DFT results

Crystal, System, Method, Remark, Shift of the onset of the O K-edge absorption (relative to the same atom without the defect) [eV], Shift of the centroid of the O K-edge absorption (relative to the same atom without the defect) [eV]
amorphous gallium-zinc oxide (2:1 Ga:Zn), "O atom (neighbours Ga at 1.89 Å (which has 5 O), Ga at 1.90 Å (4 O), Zn at 2.02 Å (4 O), Zn at 2.09 Å (4 O); 3.89 Å from the defect) at an O vacancy (charge +2; the missing O was bonded to 2 Ga and 2 Zn; nearest metals Ga at 2.1 Å, Ga at 2.3 Å, Zn at 2.4 Å, Zn at 2.7 Å and Ga at 3.6 Å)", LAK with a full core hole on r2SCAN geometries, such values missed their lab check; a learned potential made the glass, 0.66, 0.14